OsS → Os + S (gas phase) | B2GP-PLYP-D3(BJ)//ωB97X-D3(BJ) (remark: not checked against measurements; includes a large, rough spin-orbit shift) | dissociation energy at 0 K: 4.11 eV
hydroxylated monoclinic ZrO2(-111), with 4.5 bridging OH per nm², reaction (O)2Zr(C5H5)(NMe2)* + H2O → (O)2Zr(C5H5)(OH)* + HNMe2 (co-reactant's ligand exchange; following O-H* + ZrCp(NMe2)3 → O-Zr(C5H5)(NMe2)2* + HNMe2 and then O-H* + O-Zr(C5H5)(NMe2)2* → (O)2Zr(C5H5)(NMe2)* + HNMe2; the grafted Zr is bonded to three O of the surface), 1.33 nm² cell | r2SCAN+rVV10 | Zr-O internuclear distance across the new bond in the optimized product structure: 2.08 Å | H-O internuclear distance across the new bond in the optimized product structure: 0.96 Å
amorphous InGaZnO4, O atom (neighbours Ga at 1.84 Å (which has 4 O), In at 2.06 Å (4 O), In at 2.22 Å (6 O); 2.46 Å from the defect) at an O vacancy (charge +2; the missing O was bonded to 2 In and 1 Ga; nearest metals Ga at 2.1 Å, In at 2.5 Å, In at 2.5 Å, Ga at 2.6 Å and Ga at 3.3 Å) | r2SCAN ΔSCF (remark: not checked against measurements; a learned potential made the glass; without the cell's charged background, about 0.2 eV higher per unit of positive charge) | oxygen 1s core-level binding energy minus its mean value in the film without defects: 0.32 eV
the gas-phase dissociative ionization e⁻ + HfCp2Br → HfCpBr + Cp⁺ + 2 e⁻ | PBE0-D3(BJ)//ωB97X-D3(BJ) (remark: not checked against measurements; a ground state's spin is unsure) | minimum energy thermochemically required for the reaction at 0 K: 12.82 eV
reaction Ir(CH2CHCHCH2)Cp(g) + 47/4 O2(g) → Ir(s) + 9 CO2(g) + 11/2 H2O(g) | RPBE//rev-vdW-DF2 (remark: this method missed its lab check, putting depositions too far uphill) | ΔE_elec of reaction: -49.53 eV | Gibbs free energy change at 200 °C for gaseous reactants and products each at 1 bar: -50.11 eV | Gibbs free energy change at 300 °C for gaseous reactants and products each at 1 bar: -50.30 eV | Gibbs free energy change at 400 °C for gaseous reactants and products each at 1 bar: -50.51 eV
orthorhombic Hf0.5Zr0.5O2(100) film on an amorphous SiO2 substrate, O atom (bonded to 1 Si at 1.62 Å and 1 Zr at 2.06 Å with an angle of 120°; 2.5 Å from the defect's centre; 0.5 Å into the amorphous SiO2 from the interface) at an O vacancy (charge 0; 1.8 Å into the orthorhombic Hf0.5Zr0.5O2 from the interface) in a stack | r2SCAN ΔSCF on HSE06 geometries (remark: atoms' shifts narrowly missed their lab check; one small model of the interface; the alloy is an ordered stand-in; includes this model's interface dipole) | core-level O 1s binding-energy shift (relative to the mean line inside the orthorhombic Hf0.5Zr0.5O2 without the defect): -0.49 eV
gas-phase dissociation Si(OMe)3(O2CH)⁺ → Si(OMe)3⁺ + O2CH | ωB97M-V//ωB97X-D3(BJ) (remark: not checked against measurements) | dissociation energy D_0: 1.92 eV
Si2CN4 (silicon carbodiimide nitride) (Aea2, orthorhombic), P substituting for C | r2SCAN with HSE06 band edges + a polaron self-interaction correction (remark: this method missed its lab check on levels) | ZPL (e⁻ capture at q = 0): 2.86 eV | lattice relaxation energy for electron capture by the 0 charge state: 0.80 eV | average vibrational quantum for electron capture by a centre of charge 0: 96 meV | Huang–Rhys factor S (lower bound, electron capture, q = 0): 8.4 | classical nonradiative multiphonon (NMP) barrier for electron capture in charge state 0: 1.31 eV | free-to-bound emission linewidth at room temperature (electron capture in charge state 0): 0.67 eV